Computed values

Formula	Symmetry	Functional	Result
LiCrV(PO₄)₂(OH)₂	#1	r2SCAN+U	modulus of the chromium nuclear quadrupole coupling e²Qq/h 2.10 MHz; highest Cr NQR frequency 1.18 MHz; EFG Vzz (V) 7.18 ×10²¹ V/m²; ηQ(V) 0.56; modulus of the vanadium nuclear quadrupole coupling e²Qq/h 9.03 MHz; highest V NQR frequency 1.87 MHz
VFeNiRu	#47	r2SCAN	modulus of the ruthenium nuclear quadrupole coupling e²Qq/h 72.0 MHz; highest Ru NQR frequency 21.6 MHz
La₂Zn₃InGa₄	#115	r2SCAN	modulus of the indium nuclear quadrupole coupling e²Qq/h 156 MHz; highest In NQR frequency 25.9 MHz
BaAuSb	#194	r2SCAN+rVV10	modulus of the antimony nuclear quadrupole coupling e²Qq/h 343 MHz; highest Sb NQR frequency 103 MHz
LiSrN	P42/mmc	r2SCAN	modulus of the strontium nuclear quadrupole coupling e²Qq/h 52.1 MHz; highest Sr NQR frequency 8.68 MHz; EFG Vzz (N) -1.65 ×10²¹ V/m²; ηQ(N) 0.39; modulus of the nitrogen nuclear quadrupole coupling e²Qq/h 0.817 MHz; highest N NQR frequency 0.693 MHz
K₂IrCuH₆	#164	r2SCAN	modulus of the copper nuclear quadrupole coupling e²Qq/h 56.2 MHz; highest Cu NQR frequency 28.1 MHz; EFG Vzz (H) 1.11 ×10²¹ V/m²; ηQ(H) 0.08; modulus of the hydrogen nuclear quadrupole coupling e²Qq/h 0.076 MHz; highest H NQR frequency 0.059 MHz
CsGd₂Cu₃S₅	#63	r2SCAN	modulus of the gadolinium nuclear quadrupole coupling e²Qq/h 103 MHz; highest Gd NQR frequency 58.6 MHz
Ca2AuAl3	P63/mmc	r2SCAN	modulus of the aluminum nuclear quadrupole coupling e²Qq/h 3.03 MHz; highest Al NQR frequency 0.905 MHz
Hf₂Pd₉Sb	#123	r2SCAN	modulus of the antimony nuclear quadrupole coupling e²Qq/h 75.6 MHz; highest Sb NQR frequency 22.7 MHz
CaAu₉Al₂	#141	r2SCAN	modulus of the aluminum nuclear quadrupole coupling e²Qq/h 3.78 MHz; highest Al NQR frequency 1.02 MHz
Ag₃TeS₃I	#160	r2SCAN+rVV10	modulus of the sulfur nuclear quadrupole coupling e²Qq/h 31.4 MHz; highest S NQR frequency 16.6 MHz; EFG Vzz (I) -17.6 ×10²¹ V/m²; ηQ(I) 0.00; modulus of the iodine nuclear quadrupole coupling e²Qq/h 293 MHz; highest I NQR frequency 87.9 MHz
SrPd	#194	r2SCAN	modulus of the palladium nuclear quadrupole coupling e²Qq/h 216 MHz; highest Pd NQR frequency 64.8 MHz
Hf2CrAl3	R-3m	r2SCAN	modulus of the chromium nuclear quadrupole coupling e²Qq/h 10.2 MHz; highest Cr NQR frequency 5.08 MHz; EFG Vzz (Al) -1.60 ×10²¹ V/m²; ηQ(Al) 0.09; modulus of the aluminum nuclear quadrupole coupling e²Qq/h 5.66 MHz; highest Al NQR frequency 1.70 MHz
RbTbS2	R-3m	r2SCAN+rVV10	modulus of the sulfur nuclear quadrupole coupling e²Qq/h 0.121 MHz; highest S NQR frequency 0.061 MHz
HfTa₂Al₂	#127	r2SCAN	modulus of the tantalum nuclear quadrupole coupling e²Qq/h 1143 MHz; highest Ta NQR frequency 245 MHz; EFG Vzz (Al) 0.77 ×10²¹ V/m²; ηQ(Al) 0.13; modulus of the aluminum nuclear quadrupole coupling e²Qq/h 2.73 MHz; highest Al NQR frequency 0.815 MHz
FrLiCu2Cl4	I222	r2SCAN+rVV10	modulus of the chlorine nuclear quadrupole coupling e²Qq/h 18.9 MHz; highest Cl NQR frequency 9.57 MHz
ScNbNi14	P4/mmm	r2SCAN	modulus of the niobium nuclear quadrupole coupling e²Qq/h 7.63 MHz; highest Nb NQR frequency 1.27 MHz
RbCuCl4	C2/c	r2SCAN+rVV10	modulus of the copper nuclear quadrupole coupling e²Qq/h 73.4 MHz; highest Cu NQR frequency 36.7 MHz
ordered GaAs₀.₇₅P₀.₂₅	#215	r2SCAN	modulus of the arsenic nuclear quadrupole coupling e²Qq/h 8.99 MHz; highest As NQR frequency 4.50 MHz; EFG Vzz (P) 0.00 ×10²¹ V/m²
Ca₂Pt₃In	#166	r2SCAN	modulus of the indium nuclear quadrupole coupling e²Qq/h 232 MHz; highest In NQR frequency 38.7 MHz
LaCuNb₂O₇Cl	#55	r2SCAN+U	modulus of the copper nuclear quadrupole coupling e²Qq/h 55.1 MHz; highest Cu NQR frequency 27.6 MHz; EFG Vzz (Nb) -2.60 ×10²¹ V/m²; ηQ(Nb) 0.25; modulus of the niobium nuclear quadrupole coupling e²Qq/h 20.1 MHz; highest Nb NQR frequency 3.34 MHz
Ti₂TaCo	#123	r2SCAN	modulus of the tantalum nuclear quadrupole coupling e²Qq/h 74.1 MHz; highest Ta NQR frequency 15.9 MHz; EFG Vzz (Co) -0.80 ×10²¹ V/m²; ηQ(Co) 0.00; modulus of the cobalt nuclear quadrupole coupling e²Qq/h 8.12 MHz; highest Co NQR frequency 1.74 MHz
Rh₃CuB₂	#72	r2SCAN	modulus of the boron nuclear quadrupole coupling e²Qq/h 0.097 MHz; highest B NQR frequency 0.048 MHz
HfNiAl₂	#123	r2SCAN	modulus of the nickel nuclear quadrupole coupling e²Qq/h 3.18 MHz; highest Ni NQR frequency 1.59 MHz; EFG Vzz (Al) -1.23 ×10²¹ V/m²; ηQ(Al) 0.00; modulus of the aluminum nuclear quadrupole coupling e²Qq/h 4.36 MHz; highest Al NQR frequency 1.31 MHz
CaNi₃Ga₂	#191	r2SCAN	modulus of the nickel nuclear quadrupole coupling e²Qq/h 4.16 MHz; highest Ni NQR frequency 2.13 MHz; EFG Vzz (Ga) -8.04 ×10²¹ V/m²; ηQ(Ga) 0.00; modulus of the gallium nuclear quadrupole coupling e²Qq/h 33.2 MHz; highest Ga NQR frequency 16.6 MHz
SrMgCr₂O₈	#164	r2SCAN	modulus of the magnesium nuclear quadrupole coupling e²Qq/h 3.15 MHz; highest Mg NQR frequency 0.944 MHz; EFG Vzz (Cr) 1.64 ×10²¹ V/m²; ηQ(Cr) 0.00; modulus of the chromium nuclear quadrupole coupling e²Qq/h 5.94 MHz; highest Cr NQR frequency 2.97 MHz
Hf₆CuAl₂	#189	r2SCAN	modulus of the aluminum nuclear quadrupole coupling e²Qq/h 11.5 MHz; highest Al NQR frequency 3.46 MHz
CaY₂VO₆	#1	r2SCAN+U	modulus of the vanadium nuclear quadrupole coupling e²Qq/h 7.66 MHz; highest V NQR frequency 1.64 MHz
NaZn2GaSe4	I-42m	r2SCAN+rVV10	modulus of the zinc nuclear quadrupole coupling e²Qq/h 7.03 MHz; highest Zn NQR frequency 2.11 MHz; EFG Vzz (Ga) -1.65 ×10²¹ V/m²; ηQ(Ga) 0.00; modulus of the gallium nuclear quadrupole coupling e²Qq/h 6.84 MHz; highest Ga NQR frequency 3.42 MHz
BaSrVF6	P-31c	r2SCAN+U	modulus of the strontium nuclear quadrupole coupling e²Qq/h 49.0 MHz; highest Sr NQR frequency 8.17 MHz; EFG Vzz (V) 0.14 ×10²¹ V/m²; ηQ(V) 0.00; modulus of the vanadium nuclear quadrupole coupling e²Qq/h 0.177 MHz; highest V NQR frequency 0.038 MHz
K₂TcO₂F₄	#12	r2SCAN	modulus of the technetium nuclear quadrupole coupling e²Qq/h 114 MHz; highest Tc NQR frequency 19.0 MHz; EFG Vzz (O) -7.47 ×10²¹ V/m²; ηQ(O) 0.01; modulus of the oxygen nuclear quadrupole coupling e²Qq/h 4.62 MHz; highest O NQR frequency 1.39 MHz
Ca₂MnPd₃As₄	#115	r2SCAN	modulus of the manganese nuclear quadrupole coupling e²Qq/h 1.79 MHz; highest Mn NQR frequency 0.523 MHz